compound & system & theory & remark & result \\
\hline
a-InGaZnO$_4$ (low density, 5.53 g/cc) & O atom (neighbours Ga at 1.78 Å (which has 4 O), In at 1.98 Å (4 O); 3.89 Å from the defect) at an O vacancy (charge +2; the missing O was bonded to 3 In and 1 Zn; nearest metals In at 2.2 Å, In at 2.4 Å, In at 2.8 Å, In at 3.3 Å and Zn at 3.5 Å), broadened by 1 eV, energy scale aligned to the experimental peak of ZnO & LAK with a full core hole on r2SCAN geometries & not checked against measurements; a learned potential made the glass; includes a lasting rearrangement of the glass & O K-edge absorption cross section at the 1st of 3 peaks 0.93 Mb; maximum cross-section σ$_{max}$ of O K-edge absorption peak 2 of 3 0.73 Mb; peak absorption cross section σ$_{peak}$ at the oxygen K edge (3rd peak out of 3) 0.45 Mb \\
amorphous indium zinc oxide with an atomic In:Zn ratio of 1:2 & O atom (neighbours Zn at 1.93 Å (which has 3 O), Zn at 2.01 Å (4 O), In at 2.18 Å (6 O), In at 2.20 Å (5 O); 2.59 Å from the defect) at an O vacancy (charge +2; the missing O was bonded to 3 In and 1 Zn; nearest metals In at 2.2 Å, Zn at 2.2 Å, In at 2.5 Å, In at 2.5 Å and Zn at 3.2 Å), broadened by 1 eV, energy scale aligned to the experimental peak of ZnO & r2SCAN with a full core hole & not checked against measurements; a learned potential made the glass; includes a lasting rearrangement of the glass & O K-edge absorption cross section at the 1st of 2 peaks 0.93 Mb; maximum cross-section σ$_{max}$ of O K-edge absorption peak 2 of 2 0.88 Mb \\
amorphous indium gallium oxide with an atomic In:Ga ratio of 1:5 & O atom (neighbours Ga at 1.86 Å (which has 4 O), Ga at 1.88 Å (4 O), Ga at 1.96 Å (3 O); 2.9 Å from the defect) at an O vacancy (charge 0; the missing O was bonded to 3 Ga; nearest metals Ga at 1.4 Å, Ga at 1.5 Å, Ga at 2.3 Å, Ga at 2.7 Å and Ga at 3.4 Å), broadened by 1 eV, energy scale aligned to the experimental peak of ZnO & LAK with a full core hole on r2SCAN geometries & not checked against measurements; a learned potential made the glass; includes a lasting rearrangement of the glass & O K-edge absorption cross section at the 1st of 3 peaks 1.38 Mb; maximum cross-section σ$_{max}$ of O K-edge absorption peak 2 of 3 0.39 Mb; peak absorption cross section σ$_{peak}$ at the oxygen K edge (3rd peak out of 3) 0.38 Mb \\
amorphous In$_2$O$_3$ & O atom (neighbours In at 2.03 Å (which has 4 O), In at 2.13 Å (6 O), In at 2.15 Å (5 O)), pristine structure from quench run 7, 1 eV line broadening, absolute energy scale set by the measured peak of ZnO & r2SCAN with a full core hole & not checked against measurements; a learned potential made the glass & O K-edge absorption cross section at the 1st of 3 peaks 0.99 Mb; maximum cross-section σ$_{max}$ of O K-edge absorption peak 2 of 3 0.69 Mb; peak absorption cross section σ$_{peak}$ at the oxygen K edge (3rd peak out of 3) 0.38 Mb \\
In-Ga-Zn oxide (amorphous, 2:1:3 metal atomic ratio) & O atom (neighbours Zn at 1.94 Å (which has 4 O), Zn at 1.97 Å (4 O), In at 2.08 Å (5 O), Zn at 2.47 Å (5 O); 3.86 Å from the defect) at an O vacancy (charge +2; the missing O was bonded to 1 In and 3 Zn; nearest metals Zn at 1.9 Å, Zn at 2.1 Å, In at 2.5 Å, Zn at 2.6 Å and Zn at 3.1 Å), broadened by 1 eV, energy scale aligned to the experimental peak of ZnO & r2SCAN with a full core hole & not checked against measurements; a learned potential made the glass & O K-edge absorption cross section at the 1st of 3 peaks 0.76 Mb; maximum cross-section σ$_{max}$ of O K-edge absorption peak 2 of 3 0.91 Mb; peak absorption cross section σ$_{peak}$ at the oxygen K edge (3rd peak out of 3) 0.63 Mb \\
In-Ga-Zn oxide (amorphous, 3:1:1 metal atomic ratio) & O atom (of a hydroxyl; neighbours Ga at 1.99 Å (which has 6 O), In at 2.21 Å (5 O), In at 2.51 Å (6 O); H at 0.982 Å; 0.98 Å from the defect) at interstitial H (charge +1; as a hydroxyl; nearest metals Ga at 2.4 Å, In at 2.6 Å, In at 2.7 Å, Zn at 2.8 Å and In at 3.0 Å), broadened by 1 eV, energy scale aligned to the experimental peak of ZnO & LAK with a full core hole on r2SCAN geometries & not checked against measurements; a learned potential made the glass & O K-edge absorption cross section at the 1st of 2 peaks 1.32 Mb; maximum cross-section σ$_{max}$ of O K-edge absorption peak 2 of 2 0.94 Mb \\
amorphous gallium zinc oxide with an atomic Ga:Zn ratio of 1:1 & O atom (neighbours Ga at 1.88 Å (which has 4 O), Zn at 2.01 Å (4 O), Zn at 2.04 Å (4 O), Zn at 2.07 Å (4 O); 3.14 Å from the defect) at an O vacancy (charge +2; the missing O was bonded to 2 Ga and 1 Zn; nearest metals Ga at 3.0 Å, Zn at 3.0 Å, Ga at 3.0 Å, Ga at 3.0 Å and Ga at 3.7 Å), broadened by 1 eV, energy scale aligned to the experimental peak of ZnO & r2SCAN with half a core hole & not checked against measurements; a learned potential made the glass; includes a lasting rearrangement of the glass & peak photoabsorption cross section in the single-peaked O K-edge spectrum 1.37 Mb \\
amorphous In-Zn oxide (In:Zn = 2:1) & O atom (neighbours In at 2.11 Å (which has 5 O), In at 2.16 Å (5 O), In at 2.19 Å (6 O), In at 2.31 Å (6 O); 2.42 Å from the defect) at an O vacancy (charge 0; the missing O was bonded to 4 In; nearest metals In at 2.0 Å, In at 2.0 Å, In at 2.5 Å, In at 2.6 Å and In at 3.3 Å), 1 eV broadening, energy scale calibrated to ZnO's measured peak & r2SCAN with a full core hole & not checked against measurements; a learned potential made the glass; it may ionize in a larger cell; includes a lasting rearrangement of the glass & O K-edge absorption cross section at the 1st of 3 peaks 0.92 Mb; maximum cross-section σ$_{max}$ of O K-edge absorption peak 2 of 3 0.68 Mb; peak absorption cross section σ$_{peak}$ at the oxygen K edge (3rd peak out of 3) 0.84 Mb \\
amorphous indium gallium oxide with an atomic In:Ga ratio of 1:2 & O atom (neighbours Ga at 1.86 Å (which has 5 O), In at 2.09 Å (5 O), In at 2.10 Å (5 O)), pristine structure from quench run 3, 1 eV line broadening, absolute energy scale set by the measured peak of ZnO & r2SCAN with a full core hole & not checked against measurements; a learned potential made the glass & O K-edge absorption cross section at the 1st of 4 peaks 0.80 Mb; maximum cross-section σ$_{max}$ of O K-edge absorption peak 2 of 4 1.00 Mb; peak absorption cross section σ$_{peak}$ at the oxygen K edge (3rd peak out of 4) 0.71 Mb; O K-edge XAS peak cross-section (peak 4 of 4) 0.39 Mb \\
amorphous In-Ga-Zn oxide (In:Ga:Zn = 1:4:1) & O atom (neighbours Ga at 1.92 Å (which has 4 O), In at 2.15 Å (5 O), Ga at 2.18 Å (5 O), In at 2.19 Å (5 O); 2.5 Å from the defect) at an O vacancy (charge +2; the missing O was bonded to 1 In and 2 Ga; nearest metals In at 2.2 Å, Ga at 2.7 Å, Ga at 2.8 Å, In at 3.3 Å and Ga at 3.5 Å), 1 eV broadening, energy scale calibrated to ZnO's measured peak & r2SCAN with half a core hole & not checked against measurements; a learned potential made the glass & O K-edge absorption cross section at the 1st of 3 peaks 1.06 Mb; maximum cross-section σ$_{max}$ of O K-edge absorption peak 2 of 3 0.93 Mb; peak absorption cross section σ$_{peak}$ at the oxygen K edge (3rd peak out of 3) 0.48 Mb \\
amorphous Ga-Zn oxide (Ga:Zn = 5:1) & O atom (neighbours Ga at 1.81 Å (which has 4 O), Ga at 1.89 Å (5 O), Ga at 2.02 Å (5 O)), defect-free, quenched sample 1, 1 eV broadening, energy scale calibrated to ZnO's measured peak & LAK with a full core hole on r2SCAN geometries & not checked against measurements; a learned potential made the glass & O K-edge absorption cross section at the 1st of 2 peaks 1.26 Mb; maximum cross-section σ$_{max}$ of O K-edge absorption peak 2 of 2 0.49 Mb \\
amorphous indium zinc oxide with an atomic In:Zn ratio of 5:1 & O atom (neighbours Zn at 1.95 Å (which has 4 O), In at 2.14 Å (6 O), In at 2.15 Å (5 O), In at 2.47 Å (6 O)), pristine structure from quench run 1, 1 eV line broadening, absolute energy scale set by the measured peak of ZnO & LAK with a full core hole on r2SCAN geometries & not checked against measurements; a learned potential made the glass & O K-edge absorption cross section at the 1st of 3 peaks 1.01 Mb; maximum cross-section σ$_{max}$ of O K-edge absorption peak 2 of 3 0.62 Mb; peak absorption cross section σ$_{peak}$ at the oxygen K edge (3rd peak out of 3) 0.44 Mb \\